First-principles data

compound  symmetry  system  theory  remark  result
rhombohedral BTO  -  +4.5% biaxial (0001) strain at constant perpendicular cell length  PET-MAD-S 1.6+D3(BJ) (machine-learned potential)  -  energy relative to the unstrained structure 45.02 meV per atom; mean in-plane normal stress in the tension-positive convention 11.07 GPa
trigonal Be2YNbSi2  P-3m1  biaxially strained by -1% in the (0001) plane  MACE-MPA-0 (machine-learned potential)  -  energy relative to the unstrained structure 2.688 meV per atom; mean in-plane normal stress in the tension-positive convention -2.926 GPa
tetragonal lithium nitride hydride (Li4NH)  I41/a  biaxially strained by -2% in the (100) plane  MACE-MPA-0 (machine-learned potential)  -  energy relative to the unstrained structure -2.155 meV per atom; mean in-plane normal stress in the tension-positive convention -0.829 GPa
orthorhombic ScTiN2  Pmmn  -2% [010] uniaxial strain  PET-MAD-S 1.6 (machine-learned potential)  -  energy relative to the unstrained structure 6.746 meV per atom; uniaxial stress (tension positive) -10.54 GPa
tetragonal ordered Cd0.25Hg0.75Te  P-4m2  [100]–[001] shear strain: +1.5%  PBEsol  -  energy relative to the unstrained structure 0.373 meV per atom; stress in shear 0.261 GPa
orthorhombic ordered Hf0.75Ti0.25N  Cmmm  biaxially strained by -2% in the (100) plane  MACE-MPA-0 (machine-learned potential)  -  energy relative to the unstrained structure 14.13 meV per atom; mean in-plane normal stress in the tension-positive convention -10.39 GPa
WMoN2  P63/mmc  +0.8% biaxial strain in the (0001) plane  PET-MAD-S 1.6 (machine-learned potential)  -  energy relative to the unstrained structure 2.295 meV per atom; mean in-plane normal stress in the tension-positive convention 4.476 GPa
smithsonite (zinc carbonate)  R-3c  +1% [1-100] uniaxial strain  PET-MAD-S 1.6 (machine-learned potential)  -  energy relative to the unstrained structure 0.508 meV per atom; uniaxial stress (tension positive) 1.770 GPa
tetragonal Ba3Si4  P42/mnm  +1.5% biaxial (110) strain at constant perpendicular cell length  PET-MAD-S 1.6+D3(BJ) (machine-learned potential)  -  energy relative to the unstrained structure 3.898 meV per atom; mean in-plane normal stress in the tension-positive convention 1.347 GPa
orthorhombic SZO (SrZrO3)  Pnma  +0.75% [010] uniaxial strain  rigid-ion Morse (force field)  -  energy relative to the unstrained structure 0.664 meV per atom; uniaxial stress (tension positive) 2.049 GPa
rhombohedral ordered Hf0.2Zr0.8N  R-3m  -1.5% [0001] uniaxial strain  PBE  doubtful  energy relative to the unstrained structure 2.544 meV per atom
alpha-silicon nitride  -  biaxially strained by -1.2% in the (0001) plane  SevenNet-0 (machine-learned potential)  -  energy relative to the unstrained structure 4.427 meV per atom; mean in-plane normal stress in the tension-positive convention -5.572 GPa
trigonal Ga5AlN6  P3m1  biaxially strained by +2.4% in the (0001) plane  PBEsol  -  energy relative to the unstrained structure 16.38 meV per atom; mean in-plane normal stress in the tension-positive convention 9.514 GPa
rhombohedral ordered Mg0.75Zn0.25O  R-3m  -3% biaxial (0001) strain at constant perpendicular cell length  SevenNet-0+D3(BJ) (machine-learned potential)  -  energy relative to the unstrained structure 22.65 meV per atom; mean in-plane normal stress in the tension-positive convention -14.09 GPa
orthorhombic VTa2NbC4  Pmm2  -2.25% [100] uniaxial strain  LDA  -  energy relative to the unstrained structure 8.561 meV per atom; uniaxial stress (tension positive) -11.71 GPa
trigonal Sn2Si6C7Ge  P3m1  +2.4% biaxial (0001) strain at constant perpendicular cell length  PET-MAD-S 1.6 (machine-learned potential)  -  energy relative to the unstrained structure 18.19 meV per atom; mean in-plane normal stress in the tension-positive convention 8.996 GPa
rhombohedral zinc metastannate (ZnSnO3)  R3c  biaxially strained by +1% in the (0001) plane  rigid-ion Morse (force field)  -  energy relative to the unstrained structure 2.266 meV per atom; mean in-plane normal stress in the tension-positive convention 3.250 GPa
hexagonal ordered Mo0.5W0.5STe  P-6m2  biaxially strained by +1.5% in the (0001) plane  PBE+D3(BJ)  -  energy relative to the unstrained structure 6.147 meV per atom; mean in-plane normal stress in the tension-positive convention 3.229 GPa
rhombohedral Ga7P3Sb4  R3m  +1% [0001] uniaxial strain  BLYP+D3(BJ)  -  energy relative to the unstrained structure 0.892 meV per atom; uniaxial stress (tension positive) 1.112 GPa
orthorhombic ordered InTe0.25Se0.5S0.25  Fmm2  -4.5% biaxial (001) strain at constant perpendicular cell length  LDA  -  energy relative to the unstrained structure 34.17 meV per atom; mean in-plane normal stress in the tension-positive convention -5.252 GPa
CuBS2  I-42d  +0.5% biaxial strain in the (001) plane  MACE-MPA-0 (machine-learned potential)  -  energy relative to the unstrained structure 0.301 meV per atom; mean in-plane normal stress in the tension-positive convention 0.675 GPa
orthorhombic ordered Ga0.5Al0.5As0.5Sb0.5  Pmm2  -2% [100] uniaxial strain  MACE-MPA-0 (machine-learned potential)  -  energy relative to the unstrained structure 2.735 meV per atom; uniaxial stress (tension positive) -1.651 GPa
rocksalt sodium chloride  -  +1% [001] uniaxial strain  LDA  -  energy relative to the unstrained structure 0.429 meV per atom; uniaxial stress (tension positive) 0.651 GPa
HgZnTe2  R3m  +4.5% shear strain between [1-100] and [0001]  r2SCAN  -  energy relative to the unstrained structure 3.280 meV per atom; stress in shear 0.728 GPa